Computed values

Formula & Space group & Theory & Result \\
\hline
orthorhombic Zr₃PtC(121) slab & Pnma & r²SCAN+rVV10 & electron work function 2.72 eV \\
orthorhombic GdSn₂ & Cmcm & DFT (r2SCAN) & largest site-resolved magnetic moment 7.17 Bohr magnetons; saturation magnetization 0.00 T; spin polarization ratio at the Fermi energy (absolute value) 0.00 %; energy change from FM to the most stable non-FM ordering -15 meV per magnetic atom \\
Cu2CdSiSe4 & Pmn21 & an optimally tuned hybrid (PBE-based, with a spin-orbit correction) & calculated smallest vertical gap minus fundamental gap at the optimally tuned hybrid level 0.00 eV \\
tetragonal YPd₂O₄ & I4₁/a & DFT (r2SCAN) & net spin moment 0.00 μB per atom \\
tetragonal Nb₅Te₄ & I4/m & DFT (LDA) & ρ 8.60 g/cm³; energy relative to competing phases -5 meV per atom; density of states at the Fermi level 0.58 per eV per atom \\
tetragonal Ga₂TeS₂ & I4₁md & r²SCAN+rVV10 & bulk modulus K 33 GPa \\
monoclinic Ba₃LaV₃O₁₂ & Cm & r²SCAN+rVV10 & average volume per atom 15.2 Å^3/atom \\
monoclinic YCoB₅O₁₀ & P2₁/c & r²SCAN+U & E_form -2.77 eV/atom \\